crystal; symmetry; system; theory; remark; result
BH3_ad on the molybdenum (110) facet already bearing Cp ligands at a surface density of 2.3 nm⁻²; -; lateral cell area: 1.75 nm²; rev-vdW-DF2; -; "Bader charge on the adsorbate (net) -0.78 e; ΔWF on adsorption 0.16 eV; harmonic ν_max of the adsorbate 2084 cm-1"
m-hafnium oxide; -; nitrogen-indium pair (N_O–In_Hf), charge +1, spin 1/2, on the O site with 3 Hf at a mean 2.08 Å, about C1 symmetry, nucleus: O with 3 Hf at 2.05 to 2.11 Å, 2.7 Å from the atom with the most spin; PBEsol on HSE06 geometries; -; "isotropic hyperfine interaction with the oxygen-17 nucleus -8.51 MHz; ¹⁷O anisotropic hfi parameter (A∥ − a)/2 -6.59 MHz; ¹⁷O quadrupolar coupling constant C_Q -0.77 MHz; spin density integrated over the atom's Voronoi cell 0.041 electrons"
perovskite-phase CaTiO3 with Ca and O vacancies (1 and 1, respectively, per 8 formula units); -; minimum-energy configuration among those sampled, fully optimized, P1 symmetry, a ≤ b ≤ c in pseudocubic notation; r2SCAN+rVV10; "not checked against measurements; the perovskite cell's tilts and polarity may come from its cation order; functionals give different space groups"; "average inter-octahedral bond angle at the shared anions 154.9 °; largest deviation of α, β or γ from 90° 1.0 °"
HfZrO4; Pc; Y on Zr's site next to interstitial H, polar orthorhombic phase, Hf and Zr in alternate (001) planes, charge +1, spin 1/2, about C1 symmetry, nucleus: O with 2 Hf at 2.08 to 2.13 Å, 1 Zr at 2.21 Å and 1 Y at 3.02 Å, 2.72 Å from the atom with the most spin; r2SCAN on HSE06 geometries; "a lower, rearranged state exists; in a test radical the isotropic part was over 25% off the all-electron value"; "isotropic hyperfine interaction with the oxygen-17 nucleus -11.1 MHz; ¹⁷O anisotropic hfi parameter (A∥ − a)/2 -10.7 MHz"